{"formula": "MgZn12", "sg": "I4/mmm", "xc": "r²SCAN", "interband ε2 (0.5 eV)": 191, "interband ε2 (0.75 eV)": 120, "interband ε2 (1 eV)": 70, "interband ε2 (1.25 eV)": 48, "interband ε2 (1.5 eV)": 47, "interband ε2 (2 eV)": 29}
{"formula": "CaCu4In8", "sg": "I4/mmm", "xc": "r²SCAN", "volume [Å³ per atom]": 20.1}
{"formula": "ScTi2Ta", "sg": "P4/mmm", "xc": "r²SCAN", "plasma frequency [eV]": 2.92, "rms Fermi velocity [×10⁵ m/s]": 2.42, "resistivity times mean free path [×10⁻¹⁶ Ω m²]": 15.1, "lowest plasma frequency [eV]": 2.88, "highest plasma frequency [eV]": 3.02, "resistivity times mean free path along best axis [×10⁻¹⁶ Ω m²]": 15.0}
{"formula": "Mg2Pd6Cu", "sg": "P42/mnm", "xc": "r²SCAN", "states at the Fermi level [per eV per atom]": 0.21}
{"formula": "ScCoRh2Ga4", "sg": "R-3m", "xc": "r²SCAN", "states at the Fermi level per eV per atom of its element (Sc 3d)": 0.66, "states at the Fermi level per eV per atom of its element (Co 3d)": 0.48, "states at the Fermi level per eV per atom of its element (Rh 4d)": 0.43, "states at the Fermi level per eV per atom of its element (Ga 4s)": 0.026, "states at the Fermi level per eV per atom of its element (Ga 4p)": 0.22}
{"formula": "HfCoB4", "sg": "Pbam", "xc": "r²SCAN", "mean Bader charge (Hf) [e]": 1.94, "mean Bader charge (Co) [e]": 0.25, "mean Bader charge (B) [e]": -0.55}
{"formula": "MnCoAl2", "sg": "P4/mmm", "xc": "r²SCAN", "quadrupole coupling size (Co) [MHz]": 35.5, "highest NQR line (Co) [MHz]": 7.60, "field gradient Vzz (Al) [×10²¹ V/m²]": 0.46, "field gradient's asymmetry (Al)": 0.58, "quadrupole coupling size (Al) [MHz]": 1.62, "highest NQR line (Al) [MHz]": 0.459}
{"formula": "NaCeP2Se6", "sg": "P21/c", "xc": "r2SCAN+rVV10", "electrons per atom (filled shells, Ce 5d)": 1.7, "electrons per atom (filled shells, Ce 4f)": 1.2, "band centre from the valence band top (filled shells, Ce 4f) [eV]": -0.16, "electrons per atom (filled shells, P 3p)": 3.0, "electrons per atom (filled shells, Se 4p)": 4.5, "band centre from the valence band top (filled shells, Se 4p) [eV]": -2.70}
{"formula": "gamma′-Fe3NiN", "xc": "r²SCAN", "permittivity at 633 nm (ε1)": 3.1, "permittivity at 633 nm (ε2)": 16}
{"formula": "Cu2SnSeS2", "sg": "Cmc21", "xc": "r²SCAN", "elastic constant (C44) [GPa]": 21.2, "elastic constant (C55) [GPa]": 22.6, "elastic constant (C66) [GPa]": 26.0}
{"formula": "Ba6Os2ON6", "sg": "R-3", "xc": "r²SCAN", "sizes of spin moments (with spin-orbit coupling, Os) [μB]": 0.37, "sizes of spin moments (with spin-orbit coupling, N) [μB]": 0.12, "net spin moment (with spin-orbit coupling) [μB per formula unit]": 1.95}
{"formula": "Cs3SmP2S8", "sg": "P21/c", "xc": "HSE06", "remark": "4f levels left out", "calculated band gap [eV]": 3.22}
{"formula": "Co3PdSb8", "sg": "P2/m", "xc": "r²SCAN", "remark": "metallic, and in good metals electrons carry most of the heat", "bulk over shear modulus": 1.97, "longitudinal sound speed [km/s]": 4.55, "transverse sound speed [km/s]": 2.50, "mean sound speed [km/s]": 2.79, "Debye temperature [K]": 301, "minimum lattice thermal conductivity [W/(m K)]": 0.70}
{"formula": "CaCeAc2P4", "sg": "P2/m", "xc": "r2SCAN+rVV10 shifted to the HSE06 gap", "refractive index at 589 nm (along b)": 2.87, "refractive index at 589 nm (along a)": 2.97, "refractive index at 589 nm (perpendicular to the ab plane)": 3.17}
{"formula": "K3Tl3HgBr8", "sg": "R-3m", "xc": "r2SCAN+SOC", "valence spin splitting [meV]": 0.00, "valence spin splitting coefficient α [eV Å]": 0.00, "conduction spin splitting [meV]": 0.00, "conduction spin splitting coefficient α [eV Å]": 0.00}
{"formula": "LaFeTh2N5", "sg": "I4/mcm", "xc": "HSE06", "calculated least direct gap [eV]": 0.46}
{"formula": "Ba6PtAu5", "sg": "Cmmm", "xc": "r²SCAN", "interband ε2 (0.5 eV)": 7.2, "interband ε2 (0.75 eV)": 2.2, "interband ε2 (1 eV)": 4.0, "interband ε2 (1.25 eV)": 4.8, "interband ε2 (1.5 eV)": 5.4, "interband ε2 (2 eV)": 5.6}
{"formula": "C12H18BrN4O3Re", "sg": "P-1", "xc": "r2SCAN+rVV10 shifted to the HSE06 gap", "onset of direct absorption at 1 per μm [eV]": 4.86, "calculated onset above band gap [eV]": 0.02, "onset of direct absorption at 10 per μm [eV]": 4.89, "direct absorption at 589 nm [per μm]": 0.00, "efficiency of an ideal solar cell 0.5 μm thick by direct absorption [%]": 0.0}
{"formula": "KZnNpSe3", "sg": "Cmcm", "xc": "r2SCAN+rVV10", "mean electron effective mass [electron masses]": 0.46}
{"formula": "Mg2Ir3Si", "sg": "Cmmm", "xc": "r²SCAN", "unscreened plasma energy of free electrons [eV]": 5.84, "least unscreened plasma energy over polarisations [eV]": 5.51, "lowest plasmon [eV]": 20.46, "sunlight absorbed by an opaque piece [%]": 43, "daylight through a 10 nm film [%]": 30, "width of hyperbolic range [eV]": 0.00}
{"formula": "Mg3FeCr8O16", "sg": "P1", "xc": "r2SCAN+U", "largest spin moment within a sphere [μB]": 3.31}
{"formula": "KYbP2O7", "sg": "P21/c", "xc": "r²SCAN", "effective density of valence states at 300 K [per cm³]": 3.5e+20, "distance to the next valence band of its spin [eV]": 0.00, "distance to the valence top of the other spin [eV]": 0.45}
{"formula": "C22H34CoN2O20Zn", "sg": "P-1", "xc": "r2SCAN+U+rVV10", "elastic constant (C11) [GPa]": 25.4, "elastic constant (C12) [GPa]": 25.2, "elastic constant (C13) [GPa]": 17.1, "elastic constant (C22) [GPa]": 99.4, "elastic constant (C23) [GPa]": 32.4, "elastic constant (C33) [GPa]": 67.0}
{"formula": "Tl3Bi2CrSe6", "sg": "C2/m", "xc": "r2SCAN+rVV10", "energy above hull [meV/atom]": 27, "cohesive energy [eV/atom]": 3.23, "density [g/cm³]": 7.88, "formation energy with spin-orbit coupling [eV/atom]": -0.471}
{"formula": "NpO2F2", "sg": "R-3m", "xc": "r2SCAN+rVV10", "electrons per atom (filled shells, Np 6d)": 1.5, "band centre from the valence band top (filled shells, Np 6d) [eV]": -4.26, "electrons per atom (filled shells, Np 5f)": 3.7, "band centre from the valence band top (filled shells, Np 5f) [eV]": -1.95, "electrons per atom (filled shells, O 2p)": 4.2, "band centre from the valence band top (filled shells, O 2p) [eV]": -3.05}
{"formula": "EuPdPtAl2", "sg": "P4/nmm", "xc": "r²SCAN", "field gradient Vzz (Eu) [×10²¹ V/m²]": 5.32, "field gradient's asymmetry (Eu)": 0.05, "quadrupole coupling size (Eu) [MHz]": 116, "highest NQR line (Eu) [MHz]": 34.8, "field gradient Vzz (Pd) [×10²¹ V/m²]": 7.45, "field gradient's asymmetry (Pd)": 0.12}
{"formula": "CsCuTc2O8", "sg": "P-3", "xc": "r2SCAN shifted to the HSE06 gap", "refractive index at long wavelengths": 2.36, "electronic permittivity": 5.57, "refractive index at 589 nm": 3.35, "birefringence at long wavelengths": 0.236, "birefringence at 589 nm": 0.742, "onset of direct absorption at 1 per μm [eV]": 1.95}
{"formula": "Ca3P3N7", "sg": "P2/c", "xc": "HSE06", "calculated least direct gap [eV]": 4.77, "calculated band gap with spin-orbit coupling [eV]": 4.60}
{"formula": "VCo4Ni2", "sg": "P1", "xc": "r²SCAN", "resistivity times mean free path along worst axis [×10⁻¹⁶ Ω m²]": 18.7, "spin polarisation of current [%]": 25}
{"formula": "Na3Li3Al2F12", "sg": "Ia-3d", "xc": "r2SCAN+SOC", "valence spin splitting [meV]": 0.00, "valence spin splitting coefficient α [eV Å]": 0.00, "conduction spin splitting [meV]": 0.00, "conduction spin splitting coefficient α [eV Å]": 0.00}
{"formula": "Ba2Nd2Fe4O11", "sg": "Cmmm", "xc": "r2SCAN+U", "electron density of states mass [m_e]": 2.0, "effective density of conduction states at 300 K [per cm³]": 7.2e+19, "distance to the next conduction band of its spin [eV]": 0.17, "hole mass [m_e]": 2.3, "hole density of states mass [m_e]": 5.6, "effective density of valence states at 300 K [per cm³]": 3.4e+20}
{"formula": "Ba2La2Mn4O11", "sg": "Cmmm", "xc": "r2SCAN+U", "elastic constant (C44) [GPa]": 80.9, "elastic constant (C55) [GPa]": 103, "elastic constant (C66) [GPa]": 76.4}